First-principles data

Task: estimate the DFT-r2SCAN result for Cd3Be5S4Se4 (space group P3m1).
Answer: theoretical density 4.363 g/cc, average nearest-neighbor distance 2.258 Å, unit-cell parameter a 3.764 Å, c 25.64 Å and average nearest-neighbor distance at the 4-coordinate Be site 2.245 Å

Q: What does DFT-r2SCAN give for Sc2FeSn4Ge2 (space group I4/mmm)?
A: The theoretical density is 6.654 g/cc, the average nearest-neighbor distance is 2.657 Å, the unit-cell parameter a is 4.456 Å, the c is 19.25 Å and the average nearest-neighbor distance at the 11-coordinate Sn site is 2.993 Å.